formula	symmetry	theory	density of states within about 0.4 eV of the Fermi level [states/eV per atom]
MgSc2ZrO	P4/mmm	PBEsol	0.630